breathing pyrochlore Cr4InCuSe8
functional: r2SCAN
DOS effective mass md* of the conduction band: 0.074 m_e
effective density of states for electrons at T = 300 K: 5.1e+17 cm⁻³
ΔE to next CB (same spin): 1.23 eV
energy offset to the CBM of the other spin channel: 0.47 eV
effective mass of a hole (m*h): 2.6 m_e
m*_DOS,h: 3.8 m_e